1. AuAg2Na3C6 (C2/m): HSE (remark: doubtful: it includes the strain energy of another functional's geometry) energy relative to the composition-weighted average of NaAgC2 and NaAuC2 in their P4/mmm forms -2.076 meV atom⁻¹
2. CuMgBa2 (R3m): MACE-MPA-0 (machine-learned potential) (remark: without LO-TO splitting) highest Γ-point phonon frequency 196 1/cm
3. ordered MgSe0.6Te0.4 (R3m): GGA-PBEsol hole effective mass m_h* harmonically averaged over directions 0.479 m_e, arithmetic mean of the Voigt and Reuss shear moduli 13.43 GPa, E_Hill 36.40 GPa, elastic stiffness c11 64.14 GPa, elastic stiffness c12 32.38 GPa
4. Zr2Pt2GaSb (I-42d), +2.4% uniaxial strain along [110]: r²SCAN (remark: doubtful) static k value 20.6
5. Sr2ZnI6 (C2/m): r²SCAN+rVV10 (remark: without LO-TO splitting) highest Γ-point phonon frequency 237 1/cm
6. LaSi2TaO8 (I-4): PET-OMAD-S (machine-learned potential) (remark: without LO-TO splitting) highest Γ-point phonon frequency 843 1/cm
7. Ga3Fe2Ti3 (P-62m): r²SCAN+rVV10 computed energy gap 0.00 eV
8. SnTi2S5Se (P3m1): rVV10 near-Fermi-level density of states (DOS, window half-width ≈ 0.2 eV) 0.151 states/eV per atom, arithmetic mean of the Voigt and Reuss shear moduli 23.09 GPa, E_Hill 58.00 GPa, elastic stiffness c11 126.6 GPa, elastic stiffness c12 31.28 GPa, elastic stiffness c13 14.20 GPa
9. CsRbLi2Zn2O4 (C222), -2% uniaxial strain along [001]: MACE-MPA-0 (machine-learned potential) strain-induced change in total energy 1.822 meV atom⁻¹, uniaxial tensile stress (negative in compression) -1.907 GPa
10. ScInO3 (R3c): DFT-LDA V/N 11.7 Å³ per atom
11. WP4 (C2/m): PET-OMat-S (machine-learned potential) lowest zone-centre optic mode frequency (negative when imaginary) 186.7 1/cm
12. RbFr2H3 (I4/mmm), -3% biaxial strain parallel to (100): GGA-PBEsol strain-induced change in total energy 4.078 meV atom⁻¹, half-trace of the in-plane stress tensor (compression negative) -0.762 GPa
13. L21 AlCo2Cr, biaxially strained by +2% in the (001) plane, cell otherwise fixed: r²SCAN lowest zone-centre optic mode frequency (negative when imaginary) 228.2 1/cm
14. AlGa2InSb4 (Amm2), -2% biaxial strain parallel to (100): HSE V/N 29.7 Å³ per atom
15. ScYS4 (P-1): BEEF-vdW energy relative to the composition-weighted average of YS2 and ScS2 in their C2/m forms 12.70 meV atom⁻¹
16. EuSrSb2As2 (Pm): GGA-PBEsol ⟨d_NN⟩ (Eu site, 10-fold coordination) 3.211 angstrom
17. NiRuCaO6 (P312): MACE-MPA-0 (machine-learned potential) lowest zone-centre optic mode frequency (negative when imaginary) 112.3 1/cm
18. BiAg2LiCl6 (R3): CAM-B3LYP computed energy gap 7.18 eV
19. ZrLiRbF6 (P312), cell parameters taken from CsLiZrF6: HSE computed lowest direct band-gap energy E_dir 9.219 eV
20. NiTaSi (F-43m), -2% biaxial strain parallel to (001): HISS V/N 14.4 Å³ per atom
21. PbAg2BeTe3Se (P1): PET-OMAD-S (machine-learned potential) compression modulus 45 GPa
22. CdRbSbF6 (P312): HSE computed energy gap 4.98 eV
23. HfTe (I41md), +2.25% shear strain between [110] and [001]: HSE12s computed energy gap 0.00 eV
24. CsNa2I3 (P-3m1): GGA-PBEsol computed lowest direct band-gap energy E_dir 3.421 eV
25. HgCd2MgTe4 (P-42m), at a pressure of 1 GPa: GGA-PBEsol V/N 33.2 Å³ per atom
26. AgMoFr2I6 (Fm-3m): PBEsol+SOC largest local spin magnetic moment μ_spin 2.504 μB, largest single-atom μ_orb (magnitude) 0.007 μB
27. Ga3AlBAs5 (R3m): r²SCAN formation enthalpy -0.29 eV per atom
28. GaCuAu4As (P4/mmm): r²SCAN near-Fermi-level density of states (DOS, window half-width ≈ 0.2 eV) 0.332 states/eV per atom
29. SrIn2F4 (I4/mmm): vdW-DF-cx compression modulus 29 GPa
30. Cs3PS3 (R3m): GGA-PBEsol arithmetic mean of the Voigt and Reuss shear moduli 7.58 GPa, E_Hill 19.44 GPa, elastic stiffness c11 20.24 GPa, elastic stiffness c12 5.59 GPa, elastic stiffness c13 12.79 GPa
31. GaZnLa (Imm2): r²SCAN+D3(BJ)+SOC near-Fermi-level density of states (DOS, window half-width ≈ 0.2 eV) 0.442 states/eV per atom
32. Ta4RhCu (Cmmm): HSE computed energy gap 0.00 eV